When a C atom (bonded to 4 Si at 1.79 to 1.86 Å; 2.7 Å from the defect's centre; 1.6 Å into the 4H-SiC from the interface at the Si face (0001) of 4H-SiC) at interstitial H (charge 0; spin moment 1 μB; 0.6 Å into the amorphous SiO2 from the interface at the Si face (0001) of 4H-SiC) in a stack of SiO2 on the polar faces of 4H-SiC is calculated with hybrid DFT (HSE06) (remark: one small model of the interface), the ground-state IAO charge of C is -1.09 e.